Simulation summary

r2SCAN+rVV10 gives Sn-doped polar orthorhombic (Pca2_1) HfO$_2$ with Sn on 6.25% of the cation sites and uncompensated vacancies on 3.12% of the O sites (zero stress, single Hf$_{30}$Sn$_2$O$_{62}$ SQS, single domain, axis 1 ∥ long axis, axis 3 ∥ P (fluorite reference)) (remark: not checked against measurements) an elastic constant C$_{11}$ of 357 GPa, an elastic constant C$_{22}$ of 365 GPa, an elastic constant C$_{33}$ of 370 GPa, an elastic constant C$_{23}$ of 120 GPa, an elastic constant C$_{13}$ of 101 GPa and an elastic constant C$_{12}$ of 124 GPa.
rev-vdW-DF2 predicts that Ir(cyclo[C(CHCH$_3$)CHCHCHCH]) adsorbed on Ir(211) has a q$_{ads}$ (Bader) of -0.12 e, a ΔΦ$_{ads}$ at an area of 1.09 nm² per adsorbate of -1.10 eV and a highest adsorbate normal-mode frequency (harmonic approximation) of 3108 cm⁻¹.
LAK on r2SCAN geometries predicts that a Ga atom (bonded to 5 O; 2.57 Å from the defect) at interstitial H (charge +1; as a hydroxyl; nearest metals Ga at 2.5 Å, Ga at 2.6 Å, Ga at 2.6 Å, In at 2.8 Å and In at 2.9 Å) in In-Ga-O in the amorphous phase (In:Ga at. ratio 2:1) (remark: such values missed their lab check; a learned potential made the glass) has a gallium-71 quadrupolar coupling C_Q of -5.1 MHz.
r²SCAN predicts that an O atom (bonded to 3 In; to 3 In and 1 Zn without the defect; 2.12 Å from the defect) at an O vacancy (charge +2; the missing O was bonded to 4 In; nearest metals In at 1.8 Å, In at 2.3 Å, In at 2.7 Å, In at 2.7 Å and In at 3.4 Å) in In-Zn-O in the amorphous phase (In:Zn at. ratio 1:1) (remark: such values missed their lab check; a learned potential made the glass; the structure isn't a minimum in HSE06; includes a lasting rearrangement of the glass) has a ¹⁷O C_Q of -1.88 MHz and an EFG asymmetry parameter η of 0.84.